amorphous InGaZnO4, O atom (bonded to 3 In and 1 Ga at 2.03 to 2.50 Å), non-defective cell, melt-quench realization 4 | HSE06 on r2SCAN geometries (remark: such values missed their lab check; a learned potential made the glass) | ¹⁷O quadrupole coupling C_Q (eQV_zz/h) 5.37 MHz